Simulation summary

| Formula | Symmetry | Case | Method | VBM depth below vacuum [eV] |
|---|---|---|---|---|
| ZnVO3 | P-1 | (001) surface, 15.0 Å film | MS1 | 5.4 |
| Cu$_{2}$CrSe$_{4}$ (copper chromium selenide) | - | two-dimensional structure | HSE06 | 5.4 |
| CdSn5Se6 | C2/m | (010) surface, 12.5 Å film | HSE06 | 4.9 |
| YLuO$_{3}$ (yttrium lutetium oxide) | R$\bar{3}$, #148 | (10$\bar{1}$1) facet, 9.3 Å thick film | PBEsol | 4.7 |
| HfTeSe$_{4}$ | C2/m, #12 | two-dimensional structure, 3 monolayers | rVV10 | 5.6 |
| (1 0 0)-oriented Cs$_{2}$MoOCl$_{5}$ surface | I4mm, #107 | 14.3 Å thick film | HSE06 | 6.8 |
| (1 0 0)-oriented ordered Si$_{0.5}$Ge$_{0.5}$ surface | C2, #5 | 7.9 Å film with H-terminated surfaces | r²SCAN | 5.2 |
| (1 0 0)-oriented BaAgSF surface | P4/nmm, #129 | 4.2 Å thick film | HISS | 5.1 |
| CdO | Pm-3n | (111) surface, 5.4 Å film | r²SCAN | 5.9 |
| silver thioaluminate (AgAlS$_{2}$) | R$\bar{3}$m, #166 | (11$\bar{2}$0) facet, 12.3 Å thick film | PBEsol | 5.8 |
| PbSn$_{5}$Te$_{6}$ (lead tin telluride) | C2/m, #12 | (0 1 0) facet, 13.4 Å thick film | SCAN | 4.6 |
| (11$\bar{2}$0)-oriented 2H-YCuO$_{2}$ surface | - | 3.5 Å thick film | HSE06 | 5.8 |
| TiRhAs (titanium rhodium arsenide) | - | slab model of the (110) surface, ~8 Å thick, indexed on the ordered crystal's axes, outermost As replaced by P | PBEsol | 4.0 |
| Ca$_{3}$TaN$_{3}$ (calcium tantalum nitride) | Cmcm, #63 | (0 0 1) facet, 7.6 Å thick film | N12 | 2.8 |
| (0 1 0)-oriented ordered Hf$_{0.5}$Zr$_{0.5}$O$_{2}$ surface | Pc, #7 | 15.1 Å thick film | r²SCAN | 7.4 |
| Rb$_{2}$SrSn$_{2}$Se$_{4}$ (rubidium strontium tin selenide) | C2/m, #12 | (0 1 0) facet, 8.4 Å thick film | TM | 4.0 |
| ordered W$_{0.75}$Mo$_{0.25}$S$_{2}$ | Pm, #6 | two-dimensional structure, 1 ML | LDA | 6.0 |
| SnZrS$_{3}$ (tin zirconium sulfide) | Pnma, #62 | (0 1 0) facet, 3.7 Å thick film | r²SCAN+D3(BJ) | 6.4 |
| GeP | - | sheet | PBEsol | 5.8 |
| (1 0 0)-oriented InAl$_{2}$NP$_{2}$ surface | I$\bar{4}$m2, #119 | 5.6 Å thick film | HSE06 | 5.0 |
| Cs2HgSnTe4(100) surface | I-42m | 13.5 Å slab | r²SCAN | 5.3 |
| InCrS$_{3}$ (indium chromium sulfide) | - | two-dimensional structure | HSE06 | 6.9 |
| BaAg$_{2}$HfSe$_{4}$ (barium silver hafnium selenide) | I222, #23 | (0 1 0) facet, 11.4 Å thick film | sX-LDA | 6.3 |
| VTaO$_{4}$ (vanadium tantalum oxide) | P2$_{1}$/c, #14 | (0 0 1) facet, 7.5 Å thick film | r²SCAN+D3(BJ) | 4.7 |